1. AlEt3 adsorbed on bare amorphous InGaZnO4, undissociated, 0.86 molecules/nm²: r2SCAN+rVV10 (remark: not checked against measurements; one small patch, and a learned potential made the glass; counts from the monomer, though the vapour can be largely dimers; at best metastable, as a reacted form is lower in r2SCAN+rVV10) Ead (negative values indicate attraction to the surface) -2.79 eV
2. hexafluoroacetylacetone (enol) adsorbed on bare rutile SnO2(110), undissociated, 0.78 molecules/nm²: ωB97M-V//r2SCAN+rVV10 (remark: not checked against measurements; depends on the slab's thickness; at best metastable, as a reacted form is lower in r2SCAN+rVV10) Ead (negative values indicate attraction to the surface) -2.77 eV
3. SiH2F2 adsorbate on the Ni/Si-terminated NiSi(111) facet: r2SCAN+rVV10//rev-vdW-DF2 (remark: the same calculation in rev-vdW-DF2 missed its lab check) adsorption energy, with more negative values meaning stronger binding -0.30 eV, energy of formation from HF(g), SiH4(g) and H2(g) -2.91 eV
4. atomic O adsorbed on dried amorphous SiO2, with strained, exposed Si and 1.4 free OH per nm², coverage 0.69 per nm²: HSE06-D3//r2SCAN+rVV10 (remark: the same calculation in r2SCAN+rVV10 missed its lab check; one small patch, and a learned potential made the glass; the surface is metastable, as it has a lower form; a bond of the surface opens) Ead (negative values indicate attraction to the surface) -2.33 eV, adsorption energy referenced to half a gas-phase O2 molecule 0.39 eV
5. adsorbed N2 on Si–Ti-terminated C54-TiSi2(131) (lattice constants ordered a < b < c): optB88-vdW//rev-vdW-DF2 (remark: the same calculation in rev-vdW-DF2 missed its lab check) adsorption energy, with more negative values meaning stronger binding -0.82 eV, ΔE_form (ref. NH3(g) and H2(g)) 0.73 eV
6. NO adsorbate on a clean NiAl(110) substrate, undissociated, 1.08 molecules/nm²: rev-vdW-DF2 (remark: the same calculation in r2SCAN+rVV10 missed its lab check) Ead (negative values indicate attraction to the surface) -2.03 eV
7. HF/hydroxylated wz-ZnO(0001) with a bridging OH coverage of 5.6 nm⁻², undissociated, 0.92 molecules/nm²: RPA@PBEsol//r2SCAN+rVV10 (remark: not checked against measurements; the slab has an unscreened polarization field; at best metastable, as a reacted form is lower in r2SCAN+rVV10) Ead (negative values indicate attraction to the surface) -0.32 eV
8. SiH2F2 adsorbate on the silicon-terminated (112) face of tetragonal-phase MoSi2: optB88-vdW//rev-vdW-DF2 (remark: the same calculation in rev-vdW-DF2 missed its lab check) adsorption energy, with more negative values meaning stronger binding -0.30 eV, energy of formation from HF(g), SiH4(g) and H2(g) -2.89 eV
9. Ir(MeCp)(cod) adsorbed on Ir(211) precovered with 7.7 O per nm², 1.82 nm² cell, cod: 1,5-cyclooctadiene: rev-vdW-DF2 (remark: this method missed its lab check on clean surfaces; an adsorbed state may be short-lived) adsorption energy, with more negative values meaning stronger binding -2.34 eV
10. ZrCl4/β-Si3N4(0001) with 6.0 NH2 and 6.0 NH per nm², undissociated, 0.67 molecules/nm²: CCSD(T)-corrected RPA+rSE//r2SCAN+rVV10 (remark: not checked against measurements) Ead (negative values indicate attraction to the surface) -1.30 eV
11. N2 adsorption on NH2- and H-covered Si(100)-2×1, one NH2 and one H per dimer, all NH2 on the same side of the row, undissociated, 0.85 molecules/nm²: HSE06-D3//r2SCAN+rVV10 (remark: not checked against measurements) Ead (negative values indicate attraction to the surface) -0.13 eV
12. GaMe3 adsorbed on bare hexagonal La2O3(0001), undissociated, 0.83 molecules/nm²: ωB97M-V//r2SCAN+rVV10 (remark: not checked against measurements) Ead (negative values indicate attraction to the surface) -1.85 eV
13. ClF adsorbed on hydroxylated α-Al2O3(0001) with 15.3 × 10¹⁴ bridging OH per cm², undissociated, 0.73 molecules/nm²: rev-vdW-DF2//r2SCAN+rVV10 (remark: not checked against measurements) Ead (negative values indicate attraction to the surface) -0.98 eV
14. Si0.5Ge0.5(100)-(2×1) with H-capped dimers (one H per dimer atom) and adsorbed Si2Cl6, undissociated, 0.82 molecules/nm²: HSE06-D3//r2SCAN+rVV10 (remark: not checked against measurements; one random arrangement of the alloy) Ead (negative values indicate attraction to the surface) -0.73 eV
15. acetylacetone (enol) adsorbed on hydroxylated monoclinic HfO2(-111), with 2.3 terminal OH, 2.3 bridging OH and 2.3 H2O per nm², undissociated, 0.76 molecules/nm²: ωB97M-V//r2SCAN+rVV10 (remark: not checked against measurements; at best metastable, as a reacted form is lower in r2SCAN+rVV10) Ead (negative values indicate attraction to the surface) -1.31 eV
16. CO2 adsorbed on Al-terminated RuAl(100): rev-vdW-DF2 (remark: this method missed its lab check) adsorption energy, with more negative values meaning stronger binding -1.67 eV, energy of formation from H2O(g), CH4(g) and H2(g) 0.32 eV
17. MeSH adsorbed on a free monolayer of MoS2, undissociated, 0.72 molecules/nm²: ωB97M-V//r2SCAN+rVV10 (remark: not checked against measurements) Ead (negative values indicate attraction to the surface) -0.30 eV
18. HCl adsorbate on the Co/Si-terminated CoSi(100) facet: r2SCAN+rVV10//rev-vdW-DF2 (remark: the same calculation in rev-vdW-DF2 missed its lab check; the slab's lower magnetic state isn't used) adsorption energy, with more negative values meaning stronger binding -0.57 eV
19. aniline adsorbed on fluorinated monoclinic ZrO2(-111), with 18.0 F per nm², undissociated, 0.75 molecules/nm²: RPBE-D3//r2SCAN+rVV10 (remark: not checked against measurements; the surface is metastable, as it has a lower form; a bond of the surface opens) Ead (negative values indicate attraction to the surface) -1.11 eV
20. SiI4 adsorbate on TiN(111) capped with a saturated NH layer in place of the next N layer, undissociated, 1.08 molecules/nm²: vdW-DF2 (remark: not checked against measurements; an idealized termination) Ead (negative values indicate attraction to the surface) -0.95 eV
21. methanol molecule adsorbed on the clean (10-10) surface of GaN, undissociated, 1.01 molecules/nm²: rev-vdW-DF2//r2SCAN+rVV10 (remark: not checked against measurements; at best metastable, as a reacted form is lower in r2SCAN+rVV10) Ead (negative values indicate attraction to the surface) -1.06 eV
22. acetic acid adsorbed on Ge(100)-(2×1), with one H on each dimer atom, undissociated, 0.78 molecules/nm²: rev-vdW-DF2//r2SCAN+rVV10 (remark: not checked against measurements) Ead (negative values indicate attraction to the surface) -0.32 eV
23. MgCp2 adsorbed on Mo(110), with half a layer of O in threefold hollows (2×1), undissociated, 0.89 molecules/nm²: vdW-DF2 (remark: not checked against measurements; partly dissociated, with a bond stretched by over 18%) Ead (negative values indicate attraction to the surface) -1.32 eV
24. CoCp2 adsorbed on bare AlN(10-10), undissociated, 1.08 molecules/nm²: ωB97M-V//r2SCAN+rVV10 (remark: not checked against measurements; partly dissociated, with a bond stretched by over 18%; a dense layer's value rather than a lone molecule's; at best metastable, as a reacted form is lower in r2SCAN+rVV10) Ead (negative values indicate attraction to the surface) -1.84 eV
25. Rh(acac)(CO)2 adsorbed on Si-terminated MnP-type RhSi(011) (axes b < a < c), acac: acetylacetonate: rev-vdW-DF2 (remark: this method missed its lab check) adsorption energy, with more negative values meaning stronger binding -2.92 eV, formation energy taking Rh(s), CH4(g), H2O(g) and H2(g) as the reference states 6.81 eV
26. HBr adsorbed at the bare (010) face of α-MoO3, undissociated, 0.77 molecules/nm²: r2SCAN+rVV10 (remark: not checked against measurements) Ead (negative values indicate attraction to the surface) -0.19 eV
27. In(NMe2)3 adsorbed on hydroxylated bixbyite In2O3(111), with 3.4 bridging OH per nm², undissociated, 0.56 molecules/nm²: rev-vdW-DF2//r2SCAN+rVV10 (remark: not checked against measurements; counts from the monomer, though the vapour can be largely dimers; at best metastable, as a reacted form is lower in r2SCAN+rVV10; a bond of the surface opens) Ead (negative values indicate attraction to the surface) -2.63 eV
28. Al(CH3)2F adsorbed on Al/Co-terminated CoAl(110): rev-vdW-DF2 (remark: this method missed its lab check; some starts fell apart, so it may be short-lived) adsorption energy, with more negative values meaning stronger binding -1.25 eV, formation energy taking Al(s), CH4(g), HF(g) and H2(g) as the reference states -1.35 eV
29. SiBr2 surface species on a Mo5Si3(110) slab with silicon termination: rev-vdW-DF2 (remark: this method missed its lab check) adsorption energy, with more negative values meaning stronger binding -2.64 eV, energy of formation from HBr(g), SiH4(g) and H2(g) -2.86 eV
30. AlClI2 adsorbate on the Al/Ir-terminated IrAl(110) facet: optB88-vdW//rev-vdW-DF2 (remark: the same calculation in rev-vdW-DF2 missed its lab check) adsorption energy, with more negative values meaning stronger binding -3.13 eV, formation energy taking Al(s), HCl(g), HI(g) and H2(g) as the reference states -6.19 eV
31. CH3CH2CH3 adsorbed on Si-terminated ZrSi2(021) (axes c < a < b): rev-vdW-DF2 (remark: this method missed its lab check) adsorption energy, with more negative values meaning stronger binding -0.30 eV, ΔE_form (ref. CH4(g) and H2(g)) 1.04 eV
32. ZrCl4 adsorbed on fluorinated β-Ga2O3(010) with 2.9 terminal and 8.7 bridging F per nm², undissociated, 0.73 molecules/nm²: RPBE-D3//r2SCAN+rVV10 (remark: not checked against measurements; the surface is metastable, as it has a lower form; a bond of the surface opens) Ead (negative values indicate attraction to the surface) -0.91 eV